Computed values

HSE06 on r2SCAN+rVV10 geometries gives antipolar orthorhombic (Pbca) HfO2 with Ce on 6.25% of the cation sites (clamped to the polar phase's (001) plane at -2% biaxial strain, in its own lowest orientation, one quasi-random Hf30Ce2O64 cell) (remark: not checked against measurements) an energy relative to the polar Pca21 film of -48.7 meV per formula unit.

DFT-r2SCAN gives non-polar orthorhombic (Pbcn) HfO2 with uncompensated vacancies on 1.56% of the O sites (clamped to the polar phase's (001) plane at -2% biaxial strain, in its own lowest orientation, Hf32O63 cell) (remark: not checked against measurements) an energy relative to the polar Pca21 film of 3.1 meV per formula unit.

RPA@r2SCAN on r2SCAN+rVV10 geometries predicts that the polar o-phase of HfO$_{2}$ (Pca2₁) (-3% biaxial strain relative to the polar phase's (001) plane, lowest-energy orientation for this phase) (remark: not checked against measurements) has an energy relative to the polar Pca21 film of -68.5 meV per formula unit.

r2SCAN+rVV10 gives antipolar orthorhombic (Pbca) ZrO2 with Mg on 3.12% of the cation sites and compensating vacancies on 1.56% of the O sites (clamped to the polar phase's (111) plane at -2% biaxial strain, in its own lowest orientation, one quasi-random Zr31MgO63 cell) (remark: not checked against measurements) an energy relative to the polar Pca21 film of -17.9 meV per formula unit.

HSE06 on r2SCAN+rVV10 geometries gives Al-substituted m-phase ZrO$_{2}$ (P21/c) with an Al cation fraction of 6.25% and a compensating O-vacancy fraction of 1.56% (film constrained in plane to the (001) net of the polar phase, biaxially strained by -3%, own lowest-energy orientation, alloy modeled by one Zr$_{30}$Al$_{2}$O$_{63}$ SQS) (remark: not checked against measurements) an energy relative to the polar Pca21 film of -46.4 meV per formula unit.

DFT-PBEsol predicts that Al-doped tetragonal (P42/nmc) HfO$_{2}$ with Al on 6.25% of cation sites and compensating vacancies on 1.56% of O sites (film constrained in plane to the (001) net of the polar phase, biaxially strained by -2%, own lowest-energy orientation, alloy modeled by one Hf$_{30}$Al$_{2}$O$_{63}$ SQS) (remark: the same calculation in r2SCAN+rVV10 missed its lab check; the tetragonal cell is distorted, and is tetragonal only on average) has an energy relative to the polar Pca21 film of 16.0 meV per formula unit.

DFT-PBEsol predicts that Ti-doped m-Hf$_{0.5}$Zr$_{0.5}$O$_{2}$ (P21/c), 6.25 cat% Ti (film constrained in plane to the (001) net of the polar phase, biaxially strained by +3%, own lowest-energy orientation, alloy modeled by one Hf$_{15}$Zr$_{15}$Ti$_{2}$O$_{64}$ SQS) (remark: not checked against measurements) has an energy relative to the polar Pca21 film of -114.2 meV per formula unit.

DFT (LDA) gives tetragonal (P42/nmc) Hf0.5Zr0.5O2 with La on 6.25% of the cation sites and compensating vacancies on 1.56% of the O sites (clamped to the polar phase's (001) plane at -3% biaxial strain, in its own lowest orientation, one quasi-random Hf15Zr15La2O63 cell) (remark: the same calculation in r2SCAN+rVV10 missed its lab check; the tetragonal cell is distorted, and is tetragonal only on average) an energy relative to the polar Pca21 film of -18.3 meV per formula unit.

r2SCAN+rVV10 gives Ca-doped tetragonal (P42/nmc) Hf$_{0.5}$Zr$_{0.5}$O$_{2}$ with Ca on 3.12% of cation sites and compensating vacancies on 1.56% of O sites (film constrained in plane to the (001) net of the polar phase, biaxially strained by -3%, own lowest-energy orientation, alloy modeled by one Zr$_{16}$Hf$_{15}$CaO$_{63}$ SQS) (remark: this method missed its lab check) an energy relative to the polar Pca21 film of 4.1 meV per formula unit.

DFT (LDA) predicts that tetragonal (P42/nmc) ZrO2 with Ce on 6.25% of the cation sites (clamped to the polar phase's (111) plane at -2% biaxial strain, in its own lowest orientation, one quasi-random Zr30Ce2O64 cell) (remark: the same calculation in r2SCAN+rVV10 missed its lab check) has an energy relative to the polar Pca21 film of -21.5 meV per formula unit.

DFT (LDA) predicts that monoclinic (P21/c) Hf0.5Zr0.5O2 (clamped to the polar phase's (001) plane at +1% biaxial strain, in its own lowest orientation, one quasi-random Hf16Zr16O64 cell) (remark: not checked against measurements) has an energy relative to the polar Pca21 film of -45.0 meV per formula unit.

DFT (LDA) predicts that tetragonal (P42/nmc) ZrO2 with Ba on 3.12% of the cation sites and compensating vacancies on 1.56% of the O sites (clamped to the polar phase's (111) plane at -1% biaxial strain, in its own lowest orientation, one quasi-random Zr31BaO63 cell) (remark: the same calculation in r2SCAN+rVV10 missed its lab check) has an energy relative to the polar Pca21 film of 3.0 meV per formula unit.

r2SCAN+rVV10 gives Sc-doped polar orthorhombic Hf$_{0.5}$Zr$_{0.5}$O$_{2}$ (Pca2₁) with Sc on 6.25% of cation sites and charge-compensating vacancies on 1.56% of O sites (film constrained in plane to the (001) net of the polar phase, biaxially strained by -3%, own lowest-energy orientation, alloy modeled by one Hf$_{15}$Zr$_{15}$Sc$_{2}$O$_{63}$ SQS) (remark: not checked against measurements) an energy relative to the polar Pca21 film of -63.2 meV per formula unit.

r2SCAN+rVV10 gives Gd-doped polar orthorhombic Hf$_{0.5}$Zr$_{0.5}$O$_{2}$ (Pca2₁) with Gd on 6.25% of cation sites and charge-compensating vacancies on 1.56% of O sites (film constrained in plane to the (001) net of the polar phase, biaxially strained by +1%, own lowest-energy orientation, alloy modeled by one Hf$_{15}$Zr$_{15}$Gd$_{2}$O$_{63}$ SQS) (remark: not checked against measurements) an energy relative to the polar Pca21 film of -5.4 meV per formula unit.

DFT (LDA) predicts that orthorhombic antipolar HfO$_{2}$ (space group No. 61, Pbca) containing barium on 3.12% of its cation sites and charge-balancing oxygen vacancies on 1.56% of its O sites (film constrained in plane to the (111) net of the polar phase, biaxially strained by +2%, own lowest-energy orientation, alloy modeled by one Hf$_{31}$BaO$_{63}$ SQS) (remark: not checked against measurements) has an energy relative to the polar Pca21 film of -6.8 meV per formula unit.

DFT-r2SCAN predicts that Sr-doped polar orthorhombic HfO$_{2}$ (Pca2₁) with Sr on 3.12% of cation sites and charge-compensating vacancies on 1.56% of O sites (film constrained in plane to the (001) net of the polar phase, biaxially strained by -1%, own lowest-energy orientation, alloy modeled by one Hf$_{31}$SrO$_{63}$ SQS) (remark: not checked against measurements) has an energy relative to the polar Pca21 film of 0.0 meV per formula unit.

HSE06 on r2SCAN+rVV10 geometries gives tetragonal (P42/nmc) HfO2 with Mg on 3.12% of the cation sites and compensating vacancies on 1.56% of the O sites (clamped to the polar phase's (111) plane at +3% biaxial strain, in its own lowest orientation, one quasi-random Hf31MgO63 cell) (remark: the same calculation in r2SCAN+rVV10 missed its lab check; the tetragonal cell is distorted, and is tetragonal only on average) an energy relative to the polar Pca21 film of 3.0 meV per formula unit.

DFT (LDA) predicts that Ge-doped antipolar orthorhombic Pbca Hf$_{0.5}$Zr$_{0.5}$O$_{2}$ with 6.25% of the cation sites occupied by Ge (film constrained in plane to the (001) net of the polar phase, biaxially strained by -2%, own lowest-energy orientation, alloy modeled by one Hf$_{15}$Zr$_{15}$Ge$_{2}$O$_{64}$ SQS) (remark: not checked against measurements) has an energy relative to the polar Pca21 film of -15.9 meV per formula unit.

HSE06 on r2SCAN+rVV10 geometries predicts that polar orthorhombic (Pca21) Hf0.5Zr0.5O2 with Ga on 6.25% of the cation sites and compensating vacancies on 1.56% of the O sites (clamped to the polar phase's (001) plane at -2% biaxial strain, in its own lowest orientation, one quasi-random Hf15Zr15Ga2O63 cell) (remark: not checked against measurements) has an energy relative to the polar Pca21 film of -25.4 meV per formula unit.

DFT-r2SCAN predicts that polar orthorhombic ZrO$_{2}$ with Ge substituting for 6.25% of the cations (film constrained in plane to the (111) net of the polar phase, biaxially strained by +2%, own lowest-energy orientation, alloy modeled by one Zr$_{30}$Ge$_{2}$O$_{64}$ SQS) (remark: not checked against measurements; the polar phase is strongly distorted; the best-oriented polar phase is strongly distorted) has an energy relative to the polar Pca21 film of 0.0 meV per formula unit.

r2SCAN+rVV10 predicts that monoclinic (P21/c) ZrO2 (clamped to the polar phase's (001) plane at +2% biaxial strain, in its own lowest orientation) (remark: not checked against measurements) has an energy relative to the polar Pca21 film of -64.8 meV per formula unit.

HSE06 on r2SCAN+rVV10 geometries gives polar orthorhombic HfO$_{2}$ with Si substituting for 6.25% of the cations (film constrained in plane to the (001) net of the polar phase, biaxially strained by 0%, own lowest-energy orientation, alloy modeled by one Hf$_{30}$Si$_{2}$O$_{64}$ SQS) (remark: not checked against measurements) an energy relative to the polar Pca21 film of 0.0 meV per formula unit.

DFT-PBEsol predicts that Ca-doped orthorhombic Pbcn HfO$_{2}$ with 3.12% of cation sites doped and charge-compensating O vacancies on 1.56% of O sites (film constrained in plane to the (111) net of the polar phase, biaxially strained by +3%, own lowest-energy orientation, alloy modeled by one Hf$_{31}$CaO$_{63}$ SQS) (remark: not checked against measurements) has an energy relative to the polar Pca21 film of 36.0 meV per formula unit.

DFT-PBEsol gives Mg-doped polar orthorhombic Hf$_{0.5}$Zr$_{0.5}$O$_{2}$ (Pca2₁) with Mg on 3.12% of cation sites and charge-compensating vacancies on 1.56% of O sites (film constrained in plane to the (111) net of the polar phase, biaxially strained by +1%, own lowest-energy orientation, alloy modeled by one Zr$_{16}$Hf$_{15}$MgO$_{63}$ SQS) (remark: not checked against measurements) an energy relative to the polar Pca21 film of 0.0 meV per formula unit.

r2SCAN+rVV10 gives Al-substituted m-phase Hf$_{0.5}$Zr$_{0.5}$O$_{2}$ (P21/c) with an Al cation fraction of 6.25% and a compensating O-vacancy fraction of 1.56% (film constrained in plane to the (111) net of the polar phase, biaxially strained by +1%, own lowest-energy orientation, alloy modeled by one Hf$_{15}$Zr$_{15}$Al$_{2}$O$_{63}$ SQS) (remark: not checked against measurements; the monoclinic phase is strongly distorted) an energy relative to the polar Pca21 film of 46.4 meV per formula unit.

DFT-PBEsol predicts that orthorhombic antipolar ZrO$_{2}$ (space group No. 61, Pbca) containing gadolinium on 6.25% of its cation sites and charge-balancing oxygen vacancies on 1.56% of its O sites (film constrained in plane to the (001) net of the polar phase, biaxially strained by +3%, own lowest-energy orientation, alloy modeled by one Zr$_{30}$Gd$_{2}$O$_{63}$ SQS) (remark: not checked against measurements) has an energy relative to the polar Pca21 film of -21.2 meV per formula unit.

DFT (LDA) predicts that Ca-substituted m-phase ZrO$_{2}$ (P21/c) with a Ca cation fraction of 3.12% and a compensating O-vacancy fraction of 1.56% (film constrained in plane to the (001) net of the polar phase, biaxially strained by +3%, own lowest-energy orientation, alloy modeled by one Zr$_{31}$CaO$_{63}$ SQS) (remark: not checked against measurements) has an energy relative to the polar Pca21 film of -100.0 meV per formula unit.

HSE06 on r2SCAN+rVV10 geometries predicts that Y-substituted m-phase ZrO$_{2}$ (P21/c) with an Y cation fraction of 6.25% and a compensating O-vacancy fraction of 1.56% (film constrained in plane to the (001) net of the polar phase, biaxially strained by -2%, own lowest-energy orientation, alloy modeled by one Zr$_{30}$Y$_{2}$O$_{63}$ SQS) (remark: not checked against measurements) has an energy relative to the polar Pca21 film of -35.3 meV per formula unit.

DFT-r2SCAN gives Sr-doped polar orthorhombic ZrO$_{2}$ (Pca2₁) with Sr on 3.12% of cation sites and charge-compensating vacancies on 1.56% of O sites (film constrained in plane to the (001) net of the polar phase, biaxially strained by -3%, own lowest-energy orientation, alloy modeled by one Zr$_{31}$SrO$_{63}$ SQS) (remark: not checked against measurements) an energy relative to the polar Pca21 film of -58.3 meV per formula unit.

DFT-PBEsol predicts that orthorhombic antipolar ZrO$_{2}$ (space group No. 61, Pbca) containing scandium on 6.25% of its cation sites and charge-balancing oxygen vacancies on 1.56% of its O sites (film constrained in plane to the (111) net of the polar phase, biaxially strained by +1%, own lowest-energy orientation, alloy modeled by one Zr$_{30}$Sc$_{2}$O$_{63}$ SQS) (remark: not checked against measurements) has an energy relative to the polar Pca21 film of -4.7 meV per formula unit.

r2SCAN+rVV10 gives polar orthorhombic Hf$_{0.5}$Zr$_{0.5}$O$_{2}$ with Ce substituting for 6.25% of the cations (film constrained in plane to the (001) net of the polar phase, biaxially strained by +2%, own lowest-energy orientation, alloy modeled by one Hf$_{15}$Zr$_{15}$Ce$_{2}$O$_{64}$ SQS) (remark: not checked against measurements) an energy relative to the polar Pca21 film of -12.0 meV per formula unit.

DFT-r2SCAN gives tetragonal (P42/nmc) HfO2 with uncompensated vacancies on 3.12% of the O sites (clamped to the polar phase's (111) plane at -2% biaxial strain, in its own lowest orientation, Hf32O62 cell) (remark: the same calculation in r2SCAN+rVV10 missed its lab check; the tetragonal cell is distorted, and is tetragonal only on average) an energy relative to the polar Pca21 film of 28.8 meV per formula unit.